First-principles data

NaPoRb [P4/nmm, no. 129]; DFT-PBEsol; bulk modulus: 16 GPa
HfSe2 [R-3m, no. 166]; PET-OMat-S+D3(BJ) (machine-learned potential); bulk modulus: 28 GPa